With LAK on r2SCAN geometries, we obtain for a Ga atom (bonded to 4 O; 3.18 Å from the defect) at an O vacancy (charge +2; the missing O was bonded to 1 In, 1 Ga and 1 Zn; nearest metals Zn at 2.2 Å, Ga at 2.5 Å, In at 2.7 Å, Ga at 3.2 Å and In at 3.4 Å) in amorphous InGaZnO4 cooled from the melt at 3 K/ps (remark: such values missed their lab check; a learned potential made the glass) a C_Q(⁷¹Ga) of 18.6 MHz. Calculations on a Ga atom (bonded to 5 O at 1.85 to 1.98 Å) in amorphous In-Ga-Zn-O (In:Ga:Zn = 1:2:1) (melt-quench model no. 3, without defects) with r²SCAN (remark: such values missed their lab check; a learned potential made the glass; the sign means little, as η is near 1) yield a C_Q(⁷¹Ga) of 12.5 MHz and an electric field gradient asymmetry parameter of 0.92. Calculations on a Ga atom (bonded to 4 O; 2.90 Å from the defect) at interstitial H (charge -1; as H on metal; nearest metals In at 1.8 Å, Zn at 2.0 Å, In at 2.8 Å, Ga at 2.9 Å and Zn at 3.2 Å) in amorphous In-Ga-Zn-O (In:Ga:Zn = 1:3:2) with LAK on r2SCAN geometries (remark: such values missed their lab check; a learned potential made the glass; usually not the lowest form at this charge) yield a C_Q(⁷¹Ga) of 12.3 MHz. Calculations on a Ga atom (bonded to 5 O at 1.84 to 2.08 Å) in amorphous In-Ga-Zn-O (In:Ga:Zn = 4:2:3) (melt-quench model no. 1, without defects) with LAK on r2SCAN geometries (remark: such values missed their lab check; a learned potential made the glass; the sign means little, as η is near 1) yield a C_Q(⁷¹Ga) of -18.9 MHz.